Simulation summary

Crystal; Case; Theory; Remark; Result
peroxide O-O bond arising from self-trapping of holes (net charge +2) in amorphous In-Ga-Zn-O with [In]:[Ga]:[Zn] = 10:1:1; on atoms within a few Å of an O site at the top of the valence band, originally bonded to Zn at 2.08 Å, In at 2.10 Å, In at 2.11 Å, In at 2.21 Å, Fermi level at the conduction band minimum, against the perfect film; HSE06 (relaxed in HSE06); "a learned potential made the glass; not checked against measurements, and a related check on crystals missed; one site in one model"; charged-state formation energy (q = +2) 2.68 eV
a-SiO₂ with OH coverage of 4.1 nm⁻²; "C atom (in a molecule with no bond to the surface; bonded to 3 H and C; one of 2 alike) of intact adsorbed acetone, coverage 0.69 per nm²"; r2SCAN ΔSCF on r2SCAN+rVV10 geometries; "not checked against measurements; one small patch, and a learned potential made the glass; the surface is metastable, as it has a lower form; at best metastable, as a reacted form is lower"; "core-level C 1s binding-energy shift (relative to C bonded to 3 H and C in gaseous acetone) -0.08 eV; initial-state part of the C 1s shift (relative to C bonded to 3 H and C in gaseous acetone) 0.71 eV; final-state (screening) part of the C 1s shift (relative to C bonded to 3 H and C in gaseous acetone) -0.79 eV"
aqueous conversion of [Sn(C2H4O2)(OH)(H2O)2]⁺ (distorted seesaw, singlet, ligand bound by 1 carboxyl O, protonated at carboxyl O) to [Sn(C2H3O2)(H2O)2]⁺ (pyramidal, with the ion at the apex, singlet, ligand bound by 2 carboxyl O); "balanced by liquid water; ligand, in any protonation state: acetate"; ωB97M-V/SMD//B3LYP-D4 with no outer waters; not checked against measurements; standard ΔG at 25 °C -12.5 kJ mol⁻¹
aqueous cleavage of the Si-B bond of Si(OH)3-BH3⁻ (a cluster model of boron-doped silicon) by OH⁻; 3 further explicit waters, etchant at 1 mol/L, dissociative path; DLPNO-CCSD(T)/CBS//B3LYP-D4 plus ωB97M-V/SMD solvation; "this method missed its lab check; continuum solvation is poor at so high a charge"; "largest free energy barrier at 25 °C measured from the reactants or any preceding minimum 140.3 kJ mol⁻¹; common logarithm of the transition-state theory (TST) rate per bond per second in 1 molar etchant at 25 °C -11.8"
pristine CoSi₂(111) terminated by a complete Si–Co–Si triple layer; Si atom (bonded to H and 3 N) of intact adsorbed SiH(NMe2)3, coverage 0.91 per nm²; r2SCAN ΔSCF on r2SCAN+rVV10 geometries; "not checked against measurements; at best metastable, as a reacted form is lower"; initial-state part of the Si 2p3/2 shift (relative to Si bonded to H and 3 N in gaseous SiH(NMe2)3, after adding the adsorbate-free surface's work function) 3.58 eV
gas-phase dissociation IrCp(CO)(SMe2)⁺ → IrCp(SMe2)⁺ + CO; -; ωB97M-V//ωB97X-D3(BJ); "not checked against measurements; far from the other functionals"; energy change on dissociation at 0 K 2.36 eV
gas-phase ion-pair formation e⁻ + AlMe(OAc) → AlMe⁺ + OAc⁻ + e⁻; -; r2SCAN-D4//ωB97X-D3(BJ); not checked against measurements; E_th (thermochemical, 0 K) 8.88 eV
gas-phase reaction [Zn(NHMe)2]2 → 2 Zn(NHMe)2; -; ωB97M-V//PBE0-D3(BJ); not checked against measurements; "ΔH_diss at 298 K 146.2 kJ mol⁻¹; free energy change ΔG for the reaction at 298 K, 1 bar 89 kJ mol⁻¹; free energy change ΔG for the reaction at 500 K, 1 bar 49 kJ mol⁻¹; free energy change ΔG for the reaction at 700 K, 1 bar 10 kJ mol⁻¹"